With G0W0@ωB97X-D3(BJ)//ωB97X-D3(BJ), we obtain for gaseous Pt(CO)3(SMe2) (name: tricarbonyl(dimethyl sulfide)platinum) (remark: not checked against measurements) a binding energy of the occupied level numbered 19 from the HOMO, degenerate sets counted once of 25.8 eV and a binding energy of the occupied level numbered 20 from the HOMO, degenerate sets counted once of 34.5 eV.

Calculations on gaseous RhCp(CO)(PF3) (name: carbonyl(cyclopentadienyl)(trifluorophosphine)rhodium) with G0W0@ωB97X-D3(BJ)//ωB97X-D3(BJ) (remark: not checked against measurements) yield a binding energy of the occupied level numbered 19 from the HOMO, degenerate sets counted once of 18.3 eV, a binding energy of the occupied level numbered 20 from the HOMO, degenerate sets counted once of 18.7 eV, a binding energy of the occupied level numbered 21 from the HOMO, degenerate sets counted once of 18.8 eV, a binding energy of the occupied level numbered 22 from the HOMO, degenerate sets counted once of 18.8 eV, a binding energy of the occupied level numbered 23 from the HOMO, degenerate sets counted once of 18.9 eV and a binding energy of the occupied level numbered 24 from the HOMO, degenerate sets counted once of 22.3 eV.

With G0W0@ωB97X-D3(BJ)//ωB97X-D3(BJ), we obtain for gaseous Pd(acac)2 (name: bis(acetylacetonato)palladium) (remark: not checked against measurements) a binding energy of the occupied level numbered 19 from the HOMO, degenerate sets counted once of 14.6 eV, a binding energy of the occupied level numbered 20 from the HOMO, degenerate sets counted once of 15.0 eV, a binding energy of the occupied level numbered 21 from the HOMO, degenerate sets counted once of 15.2 eV, a binding energy of the occupied level numbered 22 from the HOMO, degenerate sets counted once of 16.1 eV, a binding energy of the occupied level numbered 23 from the HOMO, degenerate sets counted once of 16.4 eV and a binding energy of the occupied level numbered 24 from the HOMO, degenerate sets counted once of 16.7 eV.

Calculations on gaseous Ir(MeCp)2 (name: bis(methylcyclopentadienyl)iridium) with G0W0@ωB97X-D3(BJ)//ωB97X-D3(BJ) (remark: not checked against measurements) yield a binding energy of the occupied level numbered 19 from the HOMO, degenerate sets counted once of 13.5 eV, a binding energy of the occupied level numbered 20 from the HOMO, degenerate sets counted once of 13.7 eV, a binding energy of the occupied level numbered 21 from the HOMO, degenerate sets counted once of 14.2 eV, a binding energy of the occupied level numbered 22 from the HOMO, degenerate sets counted once of 14.4 eV, a binding energy of the occupied level numbered 23 from the HOMO, degenerate sets counted once of 14.8 eV and a binding energy of the occupied level numbered 24 from the HOMO, degenerate sets counted once of 16.6 eV.

With G0W0@ωB97X-D3(BJ)//ωB97X-D3(BJ), we obtain for gaseous RhF5 (name: rhodium pentafluoride) (remark: not checked against measurements) a binding energy of the occupied level numbered 19 from the HOMO, degenerate sets counted once of 36.1 eV, a binding energy of the occupied level numbered 20 from the HOMO, degenerate sets counted once of 36.7 eV and a binding energy of the occupied level numbered 21 from the HOMO, degenerate sets counted once of 37.7 eV.

With G0W0@ωB97X-D3(BJ)//ωB97X-D3(BJ), we obtain for gaseous IrCl2Br (name: bromodichloroiridium) (remark: not checked against measurements) a binding energy of the occupied level numbered 19 from the HOMO, degenerate sets counted once of 15.3 eV, a binding energy of the occupied level numbered 20 from the HOMO, degenerate sets counted once of 15.8 eV, a binding energy of the occupied level numbered 21 from the HOMO, degenerate sets counted once of 24.5 eV, a binding energy of the occupied level numbered 22 from the HOMO, degenerate sets counted once of 25.2 eV and a binding energy of the occupied level numbered 23 from the HOMO, degenerate sets counted once of 25.8 eV.

With G0W0@ωB97X-D3(BJ)//ωB97X-D3(BJ), we obtain for gaseous Mo(CO)(PMe3) (name: carbonyl(trimethylphosphine)molybdenum) (remark: not checked against measurements) a binding energy of the occupied level numbered 19 from the HOMO, degenerate sets counted once of 30.9 eV.

With G0W0@ωB97X-D3(BJ)//ωB97X-D3(BJ), we obtain for gaseous Fe(NO)2 (name: dinitrosyliron) (remark: not checked against measurements; spin-contaminated) a binding energy of the occupied level numbered 19 from the HOMO, degenerate sets counted once of 34.6 eV and a binding energy of the occupied level numbered 20 from the HOMO, degenerate sets counted once of 35.8 eV.

Calculations on gaseous NiCl2(SMe2) (name: dichloro(dimethyl sulfide)nickel) with G0W0@ωB97X-D3(BJ)//ωB97X-D3(BJ) (remark: not checked against measurements) yield a binding energy of the occupied level numbered 19 from the HOMO, degenerate sets counted once of 13.9 eV, a binding energy of the occupied level numbered 20 from the HOMO, degenerate sets counted once of 14.0 eV, a binding energy of the occupied level numbered 21 from the HOMO, degenerate sets counted once of 14.6 eV, a binding energy of the occupied level numbered 22 from the HOMO, degenerate sets counted once of 14.8 eV, a binding energy of the occupied level numbered 23 from the HOMO, degenerate sets counted once of 15.4 eV and a binding energy of the occupied level numbered 24 from the HOMO, degenerate sets counted once of 15.5 eV.

Calculations on gaseous GeCl3(OCH2CF3) (name: trichloro(2,2,2-trifluoroethoxy)germane) with G0W0@ωB97X-D3(BJ)//ωB97X-D3(BJ) (remark: not checked against measurements) yield a binding energy of the occupied level numbered 19 from the HOMO, degenerate sets counted once of 20.5 eV, a binding energy of the occupied level numbered 20 from the HOMO, degenerate sets counted once of 20.6 eV, a binding energy of the occupied level numbered 21 from the HOMO, degenerate sets counted once of 22.8 eV, a binding energy of the occupied level numbered 22 from the HOMO, degenerate sets counted once of 25.4 eV, a binding energy of the occupied level numbered 23 from the HOMO, degenerate sets counted once of 25.6 eV and a binding energy of the occupied level numbered 24 from the HOMO, degenerate sets counted once of 26.8 eV.

With G0W0@ωB97X-D3(BJ)//ωB97X-D3(BJ), we obtain for gaseous Ag(Me-amd) (name: (N,N'-dimethylacetamidinato)silver) (remark: not checked against measurements) a binding energy of the occupied level numbered 19 from the HOMO, degenerate sets counted once of 25.7 eV and a binding energy of the occupied level numbered 20 from the HOMO, degenerate sets counted once of 28.0 eV.

With G0W0@ωB97X-D3(BJ)//ωB97X-D3(BJ), we obtain for gaseous TaF4(SMe) (name: tetrafluoro(methanethiolato)tantalum) (remark: not checked against measurements) a binding energy of the occupied level numbered 19 from the HOMO, degenerate sets counted once of 36.1 eV and a binding energy of the occupied level numbered 20 from the HOMO, degenerate sets counted once of 36.9 eV.

Calculations on gaseous WCl5(OSiMe3) (name: pentachloro(trimethylsiloxo)tungsten) with G0W0@ωB97X-D3(BJ)//ωB97X-D3(BJ) (remark: not checked against measurements) yield a binding energy of the occupied level numbered 19 from the HOMO, degenerate sets counted once of 25.3 eV and a binding energy of the occupied level numbered 20 from the HOMO, degenerate sets counted once of 30.8 eV.

Calculations on gaseous Y(EtCp) (name: (ethylcyclopentadienyl)yttrium) with G0W0@ωB97X-D3(BJ)//ωB97X-D3(BJ) (remark: not checked against measurements; a ground state's spin is unsure) yield a binding energy of the occupied level numbered 19 from the HOMO, degenerate sets counted once of 33.0 eV.

With G0W0@ωB97X-D3(BJ)//ωB97X-D3(BJ), we obtain for gaseous Nb(tBu)F4 (name: (tert-butyl)tetrafluoroniobium) (remark: not checked against measurements) a binding energy of the occupied level numbered 19 from the HOMO, degenerate sets counted once of 23.0 eV, a binding energy of the occupied level numbered 20 from the HOMO, degenerate sets counted once of 25.9 eV, a binding energy of the occupied level numbered 21 from the HOMO, degenerate sets counted once of 35.3 eV and a binding energy of the occupied level numbered 22 from the HOMO, degenerate sets counted once of 36.2 eV.